First-principles data

* twofold-coordinated N with a dangling bond (bonded to two Si) near Si3N4/GaN interfaces on polar GaN faces, 1.8 Å into the amorphous Si3N4 from interface 2, the N face, (000-1), of GaN against Si3N4, total charge 0, reaction: N• + H2 → N-H + H: LC-ωPBE (remark: one path at one site in one model; an end point may not be fully relaxed; not checked against measurements) reaction energy at infinite separation of reactants and products -0.34 eV
* a Si dangling bond (backed by two O and one Si) near the interface of SiO2 on Si(111), 1.4 Å into the amorphous SiO2 from interface 1, total charge 0, reaction: Si• + H2 → Si-H + H: r2SCAN (remark: one path at one site in one model; an end point may not be fully relaxed; the same calculation in HSE06 missed its lab check) reaction energy at infinite separation of reactants and products 0.83 eV